According to PBEsol+D3(BJ), a two-dimensional (2D) nanosheet of indium(II) selenide (InSe) (bilayer, one layer rotated by 180°, Se at the hollow site) has an ionization potential of 5.45 eV.

At the PBE+D3 level, a two-dimensional (2D) nanosheet of ordered In0.5Ga0.5S (2L, θ = 180°, S atop Ga) (remark: doubtful) shows an ionization potential of 5.73 eV.